According to DFT-r2SCAN, KNiIO6 (P312) has a r2SCAN-calculated ε_inf of 4.37.

According to DFT-r2SCAN, Si6C6H7 (Cm) has a r2SCAN-calculated ε_inf of 3.93.

At the DFT-r2SCAN level, NaSi2N3 (Cmc21) shows a r2SCAN-calculated ε_inf of 3.90.

At the DFT-r2SCAN level, GeSi7C8 (R3m) shows a r2SCAN-calculated ε_inf of 6.93.

According to DFT-r2SCAN, tetragonal Rb2MgCdF6 (P4/mmm, No. 123) has a r2SCAN-calculated ε_inf of 2.22.

At the DFT-r2SCAN level, rhombohedral Sr5Ca2Mg4O5N4 (R3m, No. 160) shows a r2SCAN-calculated ε_inf of 4.25.

According to DFT-r2SCAN, TlInSe2 (I-42d) has a r2SCAN-calculated ε_inf of 7.79.

According to DFT-r2SCAN, triclinic Al2O2(TeO3) (P-1, No. 2) has a r2SCAN-calculated ε_inf of 3.70.

At the DFT-r2SCAN level, tetragonal NbO(AsO4) (P4/n, No. 85) shows a r2SCAN-calculated ε_inf of 4.16.

According to DFT-r2SCAN, hexagonal LaTiClF6 (P6_3/mmc, No. 194) has a r2SCAN-calculated ε_inf of 2.84.

According to DFT-r2SCAN, monoclinic MgMo2O7 (P2_1/c, No. 14) has a r2SCAN-calculated ε_inf of 3.01.

According to DFT-r2SCAN, tetragonal Rb2MgHfO2F4 (P4/mmm, No. 123) has a r2SCAN-calculated ε_inf of 2.83.

According to DFT-r2SCAN, LiCuAlBS4 (Pc) has a r2SCAN-calculated ε_inf of 5.55.

At the DFT-r2SCAN level, rhombohedral Cd2TeSe (R3m, No. 160) shows a r2SCAN-calculated ε_inf of 7.25.

According to DFT-r2SCAN, rhombohedral ZnBeSiO4 (R3, No. 146) has a r2SCAN-calculated ε_inf of 2.88.

According to DFT-r2SCAN, rhombohedral GaAlO3 (R3c, No. 161) has a r2SCAN-calculated ε_inf of 3.52.